[r²SCAN shifted to the HSE06 gap] AgSO4·H2O (P-1): refractive index at 589 nm for light polarized at 25° to b = 1.91, n(589 nm) at 61° from c = 2.24, index of refraction at 36° to the a-axis for a wavelength of 589 nm = 2.85